Calculated properties

crystal	system	theory	¹⁴N isotropic hyperfine coupling constant [MHz]	¹⁴N dipolar HFCC A$_{dip}$ (A∥ = A$_{iso}$ + 2A_dip) [MHz]	C$_{Q}$(¹⁴N) [MHz]	net unpaired spin inside the atomic Voronoi polyhedron [electrons]
2H-AlN	Ir substituting for Al, charge -1, spin 3/2, about C3v symmetry, nucleus: N with 3 Al at 1.84 Å and 1 Ir at 2.10 Å, 2.1 Å from the atom with the most spin	PBEsol on HSE06 geometries	2.07	0.88	1.85	0.172